First-principles data

formula & case & method & remark & r(C-F) [Å] & shortest C–C bond length [Å] & largest bonded C–C distance [Å] & vertical position with respect to the top non-H surface atom prior to adsorption [Å] \\
\hline
bare monoclinic HfO2(001) & C atom (in C4F4; bonded to F and 2 C) of reacted hexafluorobutadiene (split into C4F4 (on Hf and O) and 2 × F (on Hf)), coverage 0.95 per nm² & r²SCAN+rVV10 & the surface is metastable, as it has a lower form; other products may be lower & 1.34 & 1.34 & 1.45 & 1.5 \\